Simulation summary

We ran DFT-LDA on TiTaGe2Si2 (F222) ((001) in-plane biaxial strain of -0.8%) and found that its volume is 14.4 Å³ per atom.
When SnBiSbSe4 (R3m) is calculated with DFT-LDA, the formation energy is -0.13 eV per atom.